{"compound": "CoCuF₅", "space_group": "C2/c", "method": "r²SCAN+U", "ΔEf [eV per atom]": -1.99}
{"compound": "Ba6Zn5", "space_group": "Immm", "method": "DFT-r2SCAN", "ΔEf [eV per atom]": -0.14}
{"compound": "Sr₃P", "space_group": "R3̄m", "method": "r²SCAN+rVV10", "ΔEf [eV per atom]": -0.74}
{"compound": "CaTiIr2Si", "space_group": "I-4m2", "method": "DFT-r2SCAN", "ΔEf [eV per atom]": -0.86}